Calculated properties

TiMo4S8 (space group F-43m)
functional: r2SCAN
modulus of rigidity: 44 GPa
Young's modulus E: 113 GPa

B₄FeMn₂ (space group Pmmm, #47)
functional: r2SCAN
modulus of rigidity: 180 GPa
Young's modulus E: 430 GPa